{"compound": "Ca2 O6 Sb1 Y1", "space_group": "No. 225", "method": "SCAN+rVV10", "formation energy [eV/atom]": -2.87}
{"compound": "C7H8O2Te", "space_group": "P-1", "method": "rVV10", "remark": "doubtful", "hole mass (harmonic mean over directions) [m_e]": 2.225}